When Cu3Pt2Lu (R3m) is calculated with DFT (r2SCAN), the density of states at the Fermi energy is 0.30 per eV per atom.
When PdNi3Si4 (P21/m) is calculated with DFT (r2SCAN), the average volume per atom is 12.7 A^3/atom.
We ran DFT (r2SCAN) on ZnPd9V2 (P4/mmm) and found that its logarithmic derivative of the magnetic moment with respect to volume is 1.81 and its bulk modulus (K) is 178 GPa.
When BiGaZr6 (Pm-3) is calculated with DFT (r2SCAN), the absorption cross section per particle volume (C_abs/V) for a small sphere immersed in water, 400 to 700 nm is 16 μm²/μm³ and the absorption cross section per particle volume (C_abs/V) for a small sphere immersed in water, 700 to 1350 nm is 5.0 μm²/μm³.
When KSb(CO3)2 (C2/c) is calculated with r²SCAN shifted to the HSE06 gap, the energy at which direct absorption first reaches 1 per micrometre is 5.97 eV, the computed excess of the optical onset over the energy gap is 0.15 eV, the energy at which direct absorption first reaches 10 per micrometre is 6.10 eV, the direct optical absorption coefficient α at λ = 589 nm is 0.00 per μm and the ideal PCE at 0.5 μm absorber thickness (direct transitions only) is 0.0 %.
We ran r²SCAN+rVV10 on Ba4AsSBr2 (P2/m) and found that its unscreened intraband plasma energy is 2.85 eV, its lowest volume plasmon energy E_p is 1.26 eV, its extent of the optically clear region above the plasmon energy is 0.85 eV, its solar absorptivity of the opaque material is 73 %, its visible transmittance T_vis at a film thickness of 10 nm is 82 % and its width of the hyperbolic region is 0.00 eV.
When CsSiBO4 (Pna21) is calculated with DFT (r2SCAN), the electron DOS effective mass is 0.50 m_0, the N_c at 300 K is 8.9e+18 cm^-3, the energy of the next conduction band above the lowest one is 0.12 eV, the hole effective mass is 3.8 m_0, the DOS effective mass m*_DOS (holes) is 7.2 m_0 and the valence-band effective DOS at 300 K is 4.9e+20 cm^-3.
When SrAl2(PO4)2F2 (P212121) is calculated with DFT (r2SCAN), the 44 component of the elastic stiffness tensor in Voigt notation is 41.1 GPa, the 55 component of the elastic stiffness tensor in Voigt notation is 81.1 GPa and the 66 component of the elastic stiffness tensor in Voigt notation is 90.6 GPa.